First-principles data

NiAl (space group Pm-3m), Al–vacancy pair on the Ni sublattice by PBEsol (remark: not checked against measurements) => binding energy (positive if they attract) (Ni vacancy and Al on Ni's site) 0.07 eV
cross-layer F_SV_S complex in suspended monolayer 2H-MoS$_2$ by r2SCAN+rVV10 (remark: not checked against measurements) => binding energy (positive if they attract) (between neutral defects) 0.32 eV
Al6Re (space group Cmcm), Re on Al's site paired with one Al vacancy by PBEsol (remark: not checked against measurements) => binding energy (positive if they attract) (Al vacancy and Re on Al's site) 0.00 eV
N on Se's site beside a vacancy of Se in the same plane in free-standing monolayer 2H-WSe2 by HSE06 (remark: not checked against measurements) => binding energy (positive if they attract) (between neutral defects) 0.04 eV
PdSi (space group Pnma), Si–vacancy pair on the Pd sublattice by RPBE (remark: not checked against measurements) => binding energy (positive if they attract) (Pd vacancy and Si on Pd's site) 0.16 eV
CuAl2 (space group I4/mcm), Al on Cu's site paired with one Cu vacancy by RPBE (remark: not checked against measurements) => binding energy (positive if they attract) (Cu vacancy and Al on Cu's site) 0.05 eV
O on B's site beside an adatom of H in free-standing monolayer h-BN by r2SCAN+rVV10 (remark: the same atoms are lower as another defect; depends on the cell's size; not checked against measurements) => binding energy (positive if they attract) (between neutral defects) 4.70 eV
Al$_3$Ni (space group Pnma), Al–vacancy pair on the Ni sublattice by RPBE (remark: not checked against measurements) => binding energy (positive if they attract) (Ni vacancy and Al on Ni's site) 0.08 eV
O_Se–V_Se complex with both defects in the same Se plane of free-standing monolayer 2H-MoSe$_2$ by r2SCAN+rVV10 (remark: not checked against measurements) => binding energy (positive if they attract) (between neutral defects) 0.04 eV
Ni$_2$Al$_3$ (space group P-3m1), Al–vacancy pair on the Ni sublattice by RPBE (remark: not checked against measurements) => binding energy (positive if they attract) (Ni vacancy and Al on Ni's site) 0.17 eV
Rh$_2$Si (space group Pnma), Rh–Si vacancy pair by PBEsol (remark: not checked against measurements) => binding energy (positive if they attract) (Si vacancy and Rh vacancy) 0.10 eV
Re-doped 2H-MoTe$_2$ monolayer (free-standing) with Re replacing Mo and a neighbouring adsorbed H atom by r2SCAN+rVV10 (remark: the same atoms are lower as another defect; not checked against measurements) => binding energy (positive if they attract) (between neutral defects) 0.25 eV